formula; method; remark; result
single Mn atom on freestanding 1H-NbS2 monolayer with one S vacancy in the top S layer; RPBE on rev-vdW-DF2 geometries; "not checked against measurements; assumes that the spin changes freely"; "top-to-bottom penetration barrier (Eb) from the as-landed adsorbed state 1.72 eV; energy barrier for penetration through the sheet from below, measured from the landing site 2.02 eV"
lone Zn atom on free-standing defective graphene with a two-atom vacancy; RPBE on r²SCAN+rVV10 geometries; "not checked against measurements; a trap on the path costs more to leave"; Eb for penetration through the sheet, from the landing site 0.91 eV
one Cu atom on free-standing monolayer 1H-WS2 with two neighbouring empty S columns; r²SCAN+rVV10; not checked against measurements; Eb for penetration through the sheet, from the landing site 1.86 eV
one Ru adatom on Stone-Wales-defective free-standing graphene; HSE06+rVV10 on r²SCAN+rVV10 geometries; "not checked against measurements; assumes that the spin changes freely"; Eb for penetration through the sheet, from the landing site 3.12 eV
single copper adatom on suspended monolayer ZrS2 (1T polytype) without defects; RPBE on r²SCAN+rVV10 geometries; "not checked against measurements; may not be converged"; Eb for penetration through the sheet, from the landing site 2.38 eV
single W atom on free-standing ML 1T-HfSe2 with a top-bottom Se vacancy pair at the shortest possible separation; r²SCAN+rVV10; "not checked against measurements; may not be converged; the empty opening is metastable; assumes that the spin changes freely"; Eb for penetration through the sheet, from the landing site 0.98 eV
one Ir atom on free-standing graphene with a single C vacancy whose 3 rim atoms are replaced by N; rev-vdW-DF2 on r²SCAN+rVV10 geometries; "not checked against measurements; assumes that the spin changes freely; leaving the opening costs more"; Eb for penetration through the sheet, from the landing site 2.00 eV
single Al atom on freestanding 1H-MoS2 monolayer with one S vacancy in the top S layer; rev-vdW-DF2 on r²SCAN+rVV10 geometries; "not checked against measurements; assumes that the spin changes freely"; "top-to-bottom penetration barrier (Eb) from the as-landed adsorbed state 4.17 eV; energy barrier for penetration through the sheet from below, measured from the landing site 3.83 eV"
one Li adatom on freestanding monolayer h-BN with a single V_B, in-plane lattice expanded by 2% biaxially; rev-vdW-DF2 on r²SCAN+rVV10 geometries; "not checked against measurements; leaving the opening costs more"; Eb for penetration through the sheet, from the landing site 1.33 eV
one Ca atom on a free-standing 1H-TaS2 sheet with an isolated Ta vacancy; rev-vdW-DF2; "not checked against measurements; a trap on the path costs more to leave; leaving the opening costs more"; Eb for penetration through the sheet, from the landing site 0.45 eV
Pd on free-standing pristine graphene under +4% biaxial strain (tensile); rev-vdW-DF2 on r²SCAN+rVV10 geometries; not checked against measurements; Eb for penetration through the sheet, from the landing site 9.14 eV
single Mg atom on freestanding pristine graphene; RPBE on r²SCAN+rVV10 geometries; not checked against measurements; Eb for penetration through the sheet, from the landing site 9.89 eV
one Ir atom on free-standing pristine monolayer 1H-MoS2, at 2% biaxial tension; r²SCAN+rVV10; not checked against measurements; Eb for penetration through the sheet, from the landing site 2.01 eV
one K atom on free-standing monolayer 1H-WSe2 with two neighbouring empty Se columns; r²SCAN+rVV10; not checked against measurements; Eb for penetration through the sheet, from the landing site 2.15 eV
lone tantalum atom on a free-standing one-layer 1H-WSe2 membrane with a small pore of two neighbouring missing Se columns; RPBE on r²SCAN+rVV10 geometries; "not checked against measurements; leaving the opening costs more"; Eb for penetration through the sheet, from the landing site 1.38 eV
one Ag adatom on unsupported graphene with one missing C atom, under 6% biaxial tension; RPBE on r²SCAN+rVV10 geometries; "not checked against measurements; leaving the opening costs more"; Eb for penetration through the sheet, from the landing site 1.48 eV
one Sn atom on free-standing monolayer 1H-WSe2 with O in place of one Se of the upper face; RPBE on r²SCAN+rVV10 geometries; "not checked against measurements; assumes that the spin changes freely"; "top-to-bottom penetration barrier (Eb) from the as-landed adsorbed state 5.23 eV; energy barrier for penetration through the sheet from below, measured from the landing site 5.26 eV"
single silicon atom on a suspended graphene membrane with one carbon atom missing; r²SCAN+rVV10; "r2SCAN+rVV10 missed the one such barrier measured; only between two bound sites, not for getting free"; ΔE‡ for passage through the sheet (from the landing site) 0.72 eV
lone gold atom on a free-standing one-layer 1H-MoTe2 membrane with one vacant Te column (two Te atoms missing); r²SCAN+rVV10; "not checked against measurements; leaving the opening costs more"; "Eb for penetration through the sheet, from the landing site 0.63 eV; energy barrier for passing through the monolayer from its lowest-energy site 0.68 eV"
single Cd atom on freestanding pristine hexagonal bilayer SiO2; HSE06+rVV10 on r²SCAN+rVV10 geometries; not checked against measurements; Eb for penetration through the sheet, from the landing site 1.61 eV
single Y atom on freestanding 1H-WS2 monolayer with one S vacancy in the top S layer; rev-vdW-DF2 on r²SCAN+rVV10 geometries; not checked against measurements; "top-to-bottom penetration barrier (Eb) from the as-landed adsorbed state 7.94 eV; energy barrier for penetration through the sheet from below, measured from the landing site 5.17 eV"
single Pd atom on suspended single-layer 1T-SnS2 with one V_S in the top face; HSE06+rVV10 on r²SCAN+rVV10 geometries; "not checked against measurements; from below, a trap on the path costs more to leave"; "top-to-bottom penetration barrier (Eb) from the as-landed adsorbed state 1.20 eV; energy barrier for penetration through the sheet from below, measured from the landing site 0.94 eV"
Ta adatom on free-standing 1H-WS2 monolayer with a WS_6 vacancy, one W removed with all six nearest S; rev-vdW-DF2 on r²SCAN+rVV10 geometries; "not checked against measurements; the empty opening is metastable; leaving the opening costs more"; Eb for penetration through the sheet, from the landing site 0.34 eV
one Al atom on free-standing monolayer 1T-PtSe2 with two Se vacancies, one in each face and as close as they can be; r²SCAN+rVV10; "not checked against measurements; leaving the opening costs more"; Eb for penetration through the sheet, from the landing site 0.88 eV
one In atom on free-standing graphene with a 21.8° tilt boundary of pentagons and heptagons; r²SCAN+rVV10; not checked against measurements; Eb for penetration through the sheet, from the landing site 8.96 eV
Cu on free-standing pristine graphene under +4% biaxial strain (tensile); r²SCAN+rVV10; not checked against measurements; Eb for penetration through the sheet, from the landing site 6.72 eV
one Pt atom on free-standing pristine monolayer 1H-TaS2; rev-vdW-DF2; not checked against measurements; "Eb for penetration through the sheet, from the landing site 2.31 eV; energy barrier for passing through the monolayer from its lowest-energy site 2.44 eV"
lone V atom on free-standing defective graphene with a two-atom vacancy; rev-vdW-DF2 on r²SCAN+rVV10 geometries; "not checked against measurements; leaving the opening costs more"; Eb for penetration through the sheet, from the landing site 0.98 eV
single Zr atom on freestanding graphene with a divacancy whose 4 edge carbons each bind a single H; RPBE on r²SCAN+rVV10 geometries; "not checked against measurements; leaving the opening costs more"; Eb for penetration through the sheet, from the landing site 1.30 eV
single Fe atom on unsupported graphene with a six-carbon hole (one ring) functionalized with F, one per rim atom on all 6 rim atoms; HSE06+rVV10 on r²SCAN+rVV10 geometries; "not checked against measurements; a trap on the path costs more to leave; assumes that the spin changes freely"; Eb for penetration through the sheet, from the landing site 0.97 eV
Hf adatom on a free-standing graphene monolayer with one missing C atom; rev-vdW-DF2 on r²SCAN+rVV10 geometries; "not checked against measurements; leaving the opening costs more"; Eb for penetration through the sheet, from the landing site 5.14 eV
one Cr atom on free-standing monolayer 1H-MoS2 with two S vacancies, one in each face and as close as they can be; rev-vdW-DF2 on r²SCAN+rVV10 geometries; "not checked against measurements; the top is a crossing of two electronic states; assumes that the spin changes freely"; Eb for penetration through the sheet, from the landing site 2.28 eV